According to PBEsol, Si: the Si(001) surface with 2 As and 4 H added, structure 243c1c has a relative energy (starting structure = 0) of -1.85 eV.